- Mn3Ir (P63/mmc), (10-10) surface, 4.4 Å film: revPBE (remark: doubtful: it includes the strain energy of another functional's geometry) E_surf 2.61 J m-2
- fct FePt, (110) facet, film thickness 5.7 Å: EAM (force field) E_surf 2.67 J m-2
- Mg2Cd2Se3Te (P3m1), (11-20) surface, 4.4 Å film: PET-MAD-S 1.6 (machine-learned potential) E_surf 0.32 J m-2
- L21 ScCu2In, (110) facet, film thickness 6.7 Å: DFT-PBE (remark: doubtful: it includes the strain energy of another functional's geometry) E_surf 1.26 J m-2
- C54-TiSi2, (001) facet, film thickness 8.6 Å: PET-MAD-S 1.6 (machine-learned potential) E_surf 1.96 J m-2
- Zn5S3Te2 (C2), (100) surface, 17.8 Å film: DFT-r2SCAN (remark: doubtful: it includes the strain energy of another functional's geometry) E_surf 0.76 J m-2
- Nb5CN4 (I4/m, no. 87), (110) facet, film thickness 9.9 Å: DFT-r2SCAN (remark: doubtful: it includes the strain energy of another functional's geometry) E_surf 1.70 J m-2
- LiGaTe2 (R3m, no. 160), (11-20) facet, film thickness 4.3 Å: RPBE (remark: doubtful: it includes the strain energy of another functional's geometry) E_surf 0.07 J m-2
- β-Ga2O3 (C2/m, no. 12), (100) facet, film thickness 6.1 Å: RPBE (remark: doubtful: it includes the strain energy of another functional's geometry) E_surf 0.27 J m-2
- ZrN (P63/mmc), (10-10) surface, 11.0 Å film: DFT-PBEsol E_surf 1.78 J m-2
- Cu (Fm-3m), (110) surface, 7.6 Å film: DFT-PBE E_surf 1.93 J m-2 [experiment: Cu (Fm-3m): mean surface energy 1.725 J/m² (crystal-vapor)]
- palladosilicide (Pd2Si), (10-10) facet, film thickness 11.1 Å: DFT-PBEsol (remark: doubtful: it includes the strain energy of another functional's geometry) E_surf 1.82 J m-2
- alpha-quartz SiO2 (P3121), (0001) surface, 7.4 Å film: PW91 (remark: doubtful: it includes the strain energy of another functional's geometry) E_surf 2.17 J m-2 [experiment: SiO2 (quartz, P3121): mean surface energy 0.78 J/m² (powder)]
- HfCoNiSi2 (I-4m2), (100) surface, 5.5 Å film: SevenNet-l3i5 (machine-learned potential) (remark: doubtful: the cell's symmetry or starting geometry may have kept it from a lower structure) E_surf 1.93 J m-2
- Au3Ag (C2/m), (010) surface, 7.2 Å film: PET-OMat-S (machine-learned potential) E_surf 0.89 J m-2
- Y3Ru (Pnma, no. 62), (010) facet, film thickness 13.6 Å: PW91 (remark: doubtful: it includes the strain energy of another functional's geometry) E_surf 1.10 J m-2